| Compound | Space group | Functional | Intermediate-to-maximum principal plasma frequency ratio | Solar absorptivity of a planar surface [%] | Localized surface plasmon resonance quality factor −ε_1/ε_2 at 1064 nm | Reflectivity R(λ = 1064 nm) [%] | Reflectance contrast between polarisations at 1064 nm [points] |
|---|---|---|---|---|---|---|---|
| Li2Cu3 | P-1 | DFT (r2SCAN) | 0.92 | 25 | 1.60 | 84 | 19 |